substitutional Sn on Si site 4 of plane 5, with 4 Si nearest neighbors, in sample 4 of an amorphous Ti0.33Si0.67 contact to Si by PET-MAD (a learned potential, unrelaxed) → bulk-to-site segregation energy -0.0997 eV
substitutional In on Si site 1 of plane 2, with 4 Si nearest neighbors, in sample 17 of an amorphous Ti0.50Si0.50 contact to Si by PET-MAD (a learned potential, unrelaxed) → bulk-to-site segregation energy -0.111 eV